Computed values

| formula | space group | method | calculated energy band gap [eV] |
|---|---|---|---|
| Cr1 N2 Na1 | R-3m, #166 | HSE | 0.09 |